{"formula": "HfZrSnTe6", "sg": "P3m1", "xc": "DFT-HSE06", "density of states within about 0.2 eV of the Fermi level [states/eV per atom]": 0.119}
{"formula": "CrFeB₈", "sg": "Pmn2₁", "case": "at 8 GPa", "xc": "DFT-PBEsol", "density of states within about 0.4 eV of the Fermi level [states/eV per atom]": 0.245}
{"formula": "Al₂Zr₂TeSe", "sg": "P4mm", "xc": "DFT-r2SCAN", "lattice constant a [Å]": 4.557, "lattice constant c [Å]": 6.355, "density [g/cm³]": 5.573, "mean distance to the nearest neighbour [Å]": 2.681, "shortest distance from Se to its first shell of neighbours [Å]": 2.542, "longest distance from Se to its first shell of neighbours [Å]": 3.225}
{"formula": "Sc2CuAl3", "sg": "P3m1", "xc": "DFT-PBEsol", "volume [Å³ per atom]": 17}
{"formula": "VMnFeGa", "sg": "F-43m", "case": "+3.6% uniaxial strain along [111], other dimensions held", "xc": "DFT-r2SCAN", "remark": "doubtful", "density of states within about 0.2 eV of the Fermi level [states/eV per atom]": 0.698, "mean Fermi velocity [10⁵ m/s]": 2.420, "spin polarisation near the Fermi level [%]": -24.62, "largest spin moment on one atom [μB]": 3.604, "orbital moment of the most magnetic element [μB]": 0.013, "energy relative to the unstrained cell [meV/atom]": 12.33}
{"formula": "Zr₃NbSb₂As₂", "sg": "P-6m2", "xc": "SevenNet-0 (machine-learned potential)", "remark": "without LO-TO splitting", "highest zone-center phonon [cm⁻¹]": 216}
{"formula": "Pb3Ge3Si2", "sg": "R3m", "xc": "PET-OMat-S (machine-learned potential)", "volume [Å³ per atom]": 28}
{"formula": "MgZnPbCrO₆", "sg": "R3", "xc": "DFT-r2SCAN", "formation energy [eV per atom]": -1.8}